Within r2SCAN molecular dynamics, the recoil ejection of HfF from the surface of monoclinic HfO2(-111), initially bare, with O replaced by 2 F at 3.1 per nm² (16.55 eV recoil along the outward surface normal applied to HfF as a unit, bridging ligands included, 4 Hf-O, 2 Hf-F and 1 F-Hf surface bonds, Hf 1.78 Å beneath the topmost atom, 1.31 nm² supercell, T = 0 K, single MD trajectory) (remark: may be off, as the trajectory didn't conserve energy well) is found to have an outgoing polar angle θ_out of HfF2O at the point of escape of 54 degrees, a lateral KE of the ejected HfF2O as it comes clear of 1.30 eV, an internal (rotational + vibrational) kinetic energy of the ejected HfF2O as it comes clear of 0.83 eV, a kinetic energy of the substrate when the HfF2O group clears the surface of 2.34 eV and a largest substrate-atom displacement u_max at the instant the emitted HfF2O gets clear of 0.93 Å.

Within HSE06-D3(BJ)//r2SCAN+rVV10, the reaction O-GaCl2* + Sb(SiMe3)3 → O-GaCl(Sb(SiMe3)2)* + SiMe3Cl (ligand swap with a co-reactant; following O-H* + GaCl3 → O-GaCl2* + HCl; the grafted Ga is bonded to one O and one OH of the surface) on α-cristobalite SiO2(101) with 4.9 single silanols per nm² (1.63 nm² cell) (remark: not checked against measurements) is found to have a surface reaction barrier from the adsorbed reactant, E_act of 1.39 eV, a transition state energy with respect to the isolated reactants of -0.31 eV and a reverse reaction barrier relative to the adsorbed product state of 1.08 eV.